Formula	System	Method	Remark	Result
the hcp Ru(0001) / one sheet of 2H-MoS2 / hcp Ru(0001) junction	listed from the bottom up, matched at 4:3:4 surface cells, strained by up to 1%, each crystal's close-packed rows turned from the last one's by 30° then 30°, taking the sheet's zigzag rows	r2SCAN+rVV10	an idealized interface	interlayer spacing (between the lower Ru and the 2H-MoS2) 2.25 Å; shortest Ru-S distance (between the lower Ru and the 2H-MoS2) 2.37 Å; shortest Ru-Mo distance (between the lower Ru and the 2H-MoS2) 3.78 Å
bcc Mo(110) / Os2Al3-type Os2Al3(110) junction	from bottom to top, interface supercell of 13:3 surface cells, strain no more than 1.9%, close-packed rows 2° off those of the crystal before	DFT (r2SCAN)	an idealized interface	d_int between the lower Mo and the upper Os₂Al₃ 2.34 angstrom; nearest-neighbor Mo-Al separation between the lower Mo and the upper Os₂Al₃ 2.65 angstrom; nearest-neighbor Mo-Os separation between the lower Mo and the upper Os₂Al₃ 2.54 angstrom